| compound | symmetry | theory | result |
|---|---|---|---|
| YBi2FeO6 | R3 | r²SCAN+U shifted to the HSE06 gap | refractive index at 589 nm (across c) 2.42; refractive index at 589 nm (along c) 2.33 |
| Y5Ni3 | P6_3/mcm, No. 193 | DFT-r2SCAN | colour CIELAB (L*) 78; colour CIELAB (a*) 2; colour CIELAB (b*) -3; colour CIELAB (C*) 4 |
| PrIrGe2 | Immm, No. 71 | DFT-r2SCAN | electrons per atom (filled shells, Ge 4p) 2.7; band centre from the Fermi level (filled shells, Ge 4p) -3.11 eV |
| Hf4CoAg | P4/mmm | DFT-r2SCAN | states at Fermi level with spin-orbit coupling 0.58 per eV per atom |
| YMoN3 | C2/c, No. 15 | DFT-r2SCAN | mean Bader basin volume (Y) 13.4 Å³; mean Bader basin volume (Mo) 11.8 Å³; mean Bader basin volume (N) 16.4 Å³ |
| Pb3TiO5 | P21 | DFT-r2SCAN | field gradient Vzz (Ti) 2.52 ×10²¹ V/m²; field gradient's asymmetry (Ti) 0.39; quadrupole coupling size (Ti) 15.1 MHz; highest NQR line (Ti) 3.18 MHz |
| GdAuZn2 | Cmcm, No. 63 | DFT-r2SCAN | states at the Fermi level per eV per atom of its element (Gd 5d) 1.26; states at the Fermi level per eV per atom of its element (Gd 4f) 0.063; states at the Fermi level per eV per atom of its element (Au 5d) 0.077; states at the Fermi level per eV per atom of its element (Zn 3d) 0.011 |
| CoTe2 (cobalt ditelluride) | P-3m1, No. 164 | r²SCAN+rVV10 | states at the Fermi level 0.45 per eV per atom |
| PdAu3In3Sn3 | P3m1, No. 156 | DFT-r2SCAN | energy of formation -0.27 eV/atom |
| La2PtSn4 | Amm2, No. 38 | DFT-r2SCAN | bulk modulus 67 GPa |
| Ba2RhAu3Sn4 | P-4m2, No. 115 | DFT-r2SCAN | energy of formation -0.62 eV/atom |
| Ba2MnSnTe5 | Cmc2_1, No. 36 | r²SCAN+rVV10 | nearest neighbours (Mn–Te) 2.71 Å; nearest neighbours (Sn–Te) 2.75 Å; nearest neighbours (Ba–Te) 3.41 Å |
| CaMo(BO3)2 | C2/c, No. 15 | r²SCAN+U | volume 11.1 Å³/atom |
| C16H12CuN8 | C2/c | r²SCAN+rVV10 | electrons per atom (filled shells, H 1s) 0.7; band centre from the valence band top (filled shells, H 1s) -5.68 eV |
| Zr2AlSi | Pmmn, No. 59 | DFT-r2SCAN | plasma frequency 3.48 eV; rms Fermi velocity 4.31 ×10⁵ m/s; resistivity times mean free path 18.5 ×10⁻¹⁶ Ω m²; lowest plasma frequency 2.80 eV; highest plasma frequency 4.43 eV; resistivity times mean free path along best axis 11.2 ×10⁻¹⁶ Ω m² |
| La3CuO2Se3 | Pnma | DFT-r2SCAN | mean Bader basin volume (La) 20.1 Å³; mean Bader basin volume (Cu) 14.1 Å³; mean Bader basin volume (O) 13.5 Å³; mean Bader basin volume (Se) 29.2 Å³ |
| Ba2Ag3InGa4 | P-4m2 | DFT-r2SCAN | reflectance (450 nm) 48 %; reflectance (550 nm) 58 %; reflectance (633 nm) 63 %; reflectance (650 nm) 63 % |
| Hf3CuZn3 | Imm2, No. 44 | DFT-r2SCAN | energy of formation -0.20 eV/atom |
| C13H16N4O5 | Cc | r²SCAN+rVV10 | volume 8.4 Å³/atom |
| MnTiSb2O8 | Cmmm, No. 65 | r²SCAN+U | nearest neighbours (Ti–O) 1.93 Å; nearest neighbours (Sb–O) 1.96 Å; nearest neighbours (Mn–O) 2.13 Å |
| V6PdSi | Pm-3, No. 200 | DFT-r2SCAN | electrons per atom (filled shells, V 3d) 4.0; band centre from the Fermi level (filled shells, V 3d) -1.65 eV; electrons per atom (filled shells, Pd 4d) 9.0; band centre from the Fermi level (filled shells, Pd 4d) -4.59 eV; electrons per atom (filled shells, Si 3p) 3.2; band centre from the Fermi level (filled shells, Si 3p) -3.81 eV |
| Na4YPu3S8 | R-3m, No. 166 | DFT-r2SCAN | electron mass (in the ab plane) 5.9 m_e |
| Cd2PaNpO8 | Cmmm, No. 65 | DFT-r2SCAN | electrons per atom (filled shells, Np 6d) 1.7; band centre from the valence band top (filled shells, Np 6d) -3.61 eV; electrons per atom (filled shells, Np 5f) 3.5; band centre from the valence band top (filled shells, Np 5f) -2.27 eV; electrons per atom (filled shells, O 2p) 4.6; band centre from the valence band top (filled shells, O 2p) -2.32 eV |
| NaCr2CmO8 | I-4m2, No. 119 | DFT-r2SCAN | electron density of states mass 1.3 m_e; effective density of conduction states at 300 K 3.6e+19 per cm³; distance to the next conduction band of its spin 0.29 eV; hole mass 9.8 m_e; hole density of states mass 16 m_e; effective density of valence states at 300 K 1.7e+21 per cm³ |
| Fe3Co4Rh | P4/mmm, No. 123 | DFT-r2SCAN | plasma frequency 5.96 eV; rms Fermi velocity 4.65 ×10⁵ m/s; resistivity times mean free path 8.70 ×10⁻¹⁶ Ω m²; lowest plasma frequency 5.88 eV; highest plasma frequency 6.11 eV; resistivity times mean free path along best axis 8.43 ×10⁻¹⁶ Ω m² |
| Cs3KAg2F9 | P-3m1, No. 164 | r²SCAN shifted to the HSE06 gap | calculated onset above band gap 0.04 eV; onset of direct absorption at 10 per μm 1.18 eV; efficiency of an ideal solar cell 0.5 μm thick by direct absorption 30.4 % |
| C20H20N2O6 | P-1, No. 2 | r²SCAN+rVV10 shifted to the HSE06 gap | refractive index at 589 nm (nearly perpendicular to the bc plane) 1.59; refractive index at 589 nm (at 26° from c) 1.88; refractive index at 589 nm (at 33° from b) 2.15 |
| Mg14ZnAlO16 | Pmmm | DFT-r2SCAN | permittivity at 633 nm (ε1) 0.26; permittivity at 633 nm (ε2) 2.4 |
| TiMoGe4 | Cmmm | DFT-r2SCAN | absorption of a small sphere in water (400 to 700 nm) 9.7 μm²/μm³; absorption of a small sphere in water (700 to 1350 nm) 3.9 μm²/μm³ |
| K3CeF8 | Pm-3m | DFT-r2SCAN | field gradient Vzz (K) 2.09 ×10²¹ V/m²; field gradient's asymmetry (K) 0.00; quadrupole coupling size (K) 3.04 MHz; highest NQR line (K) 1.52 MHz; field gradient Vzz (Ce) 0.00 ×10²¹ V/m²; field gradient Vzz (F) 0.83 ×10²¹ V/m² |
| trirutile LiV2F6 | - | r²SCAN+U | absorption of a small sphere in water (400 to 700 nm) 0.02 μm²/μm³; absorption of a small sphere in water (700 to 1350 nm) 3.3 μm²/μm³ |
| Sr2P4O12·6H2O | P-1, No. 2 | DFT-r2SCAN | bulk over shear modulus 1.96; longitudinal sound speed 5.25 km/s; transverse sound speed 2.89 km/s; mean sound speed 3.22 km/s; Debye temperature 439 K; minimum lattice thermal conductivity 1.3 W/(m K) |